Simulation summary

an O vacancy near the interface of monoclinic HfO2(001) on amorphous SiO2, 3.4 Å into the monoclinic HfO2 from interface 1, at a site bonded to 3 Hf; HISS (remark: one site in one model; a metastable level in HSE06; a nearby site is lower; a lower state of another sort isn't counted; the same calculation in HSE06 missed its lab check); +1/0 transition energy with respect to the valence-band top of monoclinic HfO2 4.70 eV